Crystal	Symmetry	System	Theory	Remark	Result
adsorbate-free hexagonal La2O3(0001) surface	-	reaction La* + 3 HCl(g) + 2 CO(g) → La vacancy holding 3 H + LaCl3(CO)2(g) at a top La atom (originally bonded to 6 O), 1.20 nm^2 surface supercell	r2SCAN+rVV10	not checked against measurements; the last uptake includes an O atom's return to its site	energy change of the overall reaction per etched atom -1.95 eV
CuAu-I ordered InGaAs2	P-4m2	Te_As–V_In, In and Ga in alternate (001) planes (the real alloy is mostly random), charge -2, atom: As with 2 Ga at 2.45 to 2.46 Å and 1 In at 2.61 Å, 2.2 Å from the defect	HSE06 ΔSCF on r2SCAN geometries	such values missed their lab check; one k-point can split like atoms by about 0.3 eV	As 3d binding energy shift with respect to the pristine bulk -0.95 eV
amorphous indium-gallium oxide (1:2 In:Ga)	-	In atom (bonded to 5 O at 2.06 to 2.60 Å), defect-free, melt-quenched sample 4	r2SCAN with semicore states	such values missed their lab check, which had only other elements; a learned potential made the glass	C_Q(¹¹⁵In) -220 MHz
[Sn(C2H4NO2)(OH)(H2O)]⁰(aq)	-	distorted seesaw, singlet, ligand bound by 1 amine N and 1 carboxyl O; ligand, in any protonation state: glycinate	ωB97M-V/SMD//B3LYP-D4 with no outer waters	-	partial charge on Sn from IAO population analysis 1.06 e; glycinate group charge from IAO analysis -0.52 e; OH ligand charge (IAO) -0.62 e; net IAO charge on the coordinated water molecule 0.08 e; IAO partial charge of the most positively charged hydrogen atom 0.420 e
aqueous cleavage of the In-O bond of In(OH)2(H2O)-OZn(OH)(H2O)2 (a cluster model of an oxide of In, Ga, Zn or Sn, such as IGZO or ITO) by acid hydrolysis with H3O⁺	-	hydrolytic pathway, 1 M etchant, 3 added explicit waters	ωB97M-V/C-PCM//B3LYP-D4	this method missed its lab check; the metal has fewer neighbors than in many solids, so may react far more easily than its film; the metal may hold too few waters; ωB97M-V's barriers on metals are below measured ones; forms with a further bridge, which can be much lower, were left out	activation free energy at 25 °C (largest rise from the reactants or any earlier minimum) 38.7 kJ mol⁻¹; decadic logarithm of the Eyring–Polanyi rate per bond in s⁻¹ at 25 °C with etchant at 1 mol dm⁻³ 6.0
Se-substituted BAs (F-43m, As-site dopant fraction 3.12%, dopant concentration 1.1×10²¹ cm⁻³)	-	regularly spaced neutral dopants, constrained to the pristine r2SCAN cell, no SO coupling	HSE06 on r2SCAN geometries	not checked against measurements	number of conduction electrons per impurity atom 1; calculated host E_g without dopants 1.820 eV
magnesium oxide	-	F_O–F_O, charge +1, spin 1/2, about D2h symmetry, nucleus: O with 6 Mg at 2.09 to 2.14 Å, 2.09 Å from the atom with the most spin, mean of 4 alike	PBEsol on HSE06 geometries	this charge is never the stable one	¹⁷O isotropic hyperfine coupling constant -74.0 MHz; ¹⁷O dipolar hyperfine coupling T (A∥ = a_iso + 2T) -2.04 MHz; Voronoi atomic spin population ρ 0.028 electrons
bare wurtzite ZnO(10-10)	-	ordered monolayer of the alcohol C4H10O (R-OH → RO* + H*, R = butyl, H* on a surface anion)	optB88-vdW on rev-vdW-DF2 geometries	this kind of calculation missed its lab check; at one density or more, protons moved, so the layer isn't quite the equation's product	optimal packing density among 2.98, 3.98 and 4.47 (lowest energy per molecule) 3.98 molecules/nm²
low-cristobalite SiO2(101) (single-silanol coverage: 4.9 nm⁻²)	-	band of the Si-O stretch of OH bonded to Si (mixed with the bend of OH bonded to Si; motion of the slab's own bonds; 5 modes per cell) at the reacting site before the step O-H* + Hf(NEt2)4 → O-Hf(NEt2)3* + HNEt2, supercell cross-section 1.6 nm²	r2SCAN+rVV10	not checked against measurements	IR band intensity per simulation cell (electric field along the surface normal) 370 km/mol
anatase TiO2 (I41/amd) containing 1.8×10²¹ cm⁻³ substitutional F on O sites (3.12% site fraction)	-	regularly spaced neutral dopants, constrained to the pristine r2SCAN cell, no SO coupling	HSE06 on r2SCAN geometries	not checked against measurements	electron–dopant scattering potential (rms matrix element × cell volume) for states 0.66 Å⁻¹ apart and 0.12 eV from the band edge 3 eV Å³
anatase (titanium dioxide)	-	Cu_Ti, total magnetic moment 3 μB for q = 0 and 2 μB for q = -1	HISS	the same atoms are lower as another defect	mass-weighted displacement ΔQ between charge states 0 and -1 2.49 amu^½ Å; max. atomic displacement, 0/-1 0.21 angstrom
amorphous Al2SiO5 network	-	reaction Si-O + H2 → Si-H + H-O of one molecule with one Si-O bond, product end of the path, representative 1.62 Å Si–O bond, Si with 5 O, departing O with 1 Si and 2 Al at 93° and 132° to the bond	r2SCAN+rVV10	a learned potential made the glass; other bonds change too; the attacked bond doesn't fully break	distance between the attacked Si and the leaving O 1.75 angstrom; internuclear distance r between the target silicon and the molecule's hydrogen atom that attacks it 1.55 angstrom; interatomic distance between the reacting molecule's attacking H and the migrating H 3.21 angstrom; d(O_leaving–H_transferred) 0.98 angstrom
(0001)-oriented β-Si3N4 with 6.0 NH2 and 6.0 NH surface species per nm²	-	loss peak (mostly the N-H stretch of hydrogen-bonded NH2 bonded to Hf and Si) in the infrared difference spectrum (after less before, reacting groups only, field normal to the surface, 20 cm-1 line width) of the step N-HfCl3* + NH3 → N-HfCl2(NH2)* + HCl (earlier: HfCl4 binds at N-H and loses Cl as HCl), supercell cross-section 1.5 nm²	r2SCAN+rVV10	not checked against measurements; the product may have lower forms	integrated IR intensity of a single line as high as the loss peak, per cell 30 km/mol
H2 adsorbed on (110)-oriented, Al/Rh-terminated RhAl after prior adsorption of 3.0 N(CH3)2 per nm²	-	cell cross-section 1.01 nm^2	r2SCAN+rVV10//rev-vdW-DF2	the same calculation in rev-vdW-DF2 missed its lab check on clean surfaces; it may split as it lands	E_ads (negative if bound) -0.48 eV; shift in adsorption energy vs. the clean surface (positive if weaker) 0.23 eV
2×2 In adatom structure of clean InN(000-1)	-	reaction SiH4(g) → SiH3* + H* (dissociative adsorption; SiH3 goes to the N rest atom and H to the In adatom) at an adatom and the nearest rest atom (bare In and bare N), periodic surface cell, 1.30 nm²	rev-vdW-DF2//r2SCAN+rVV10	not checked against measurements	E_ads of the unreacted molecule (negative = bound) -0.56 eV; E(product) − E(separated reactants) -2.87 eV
NO(ad) on a Mo(110) slab preloaded with 2.3 acac ligands per nm²	-	1.75 nm² cell, acac: acetylacetonate	r2SCAN+rVV10//rev-vdW-DF2	the same calculation in rev-vdW-DF2 missed its lab check on clean surfaces; the layer has a lower arrangement that the search missed; the clean surface's cell may differ in width	shift in adsorption energy vs. the clean surface (positive if weaker) 0.17 eV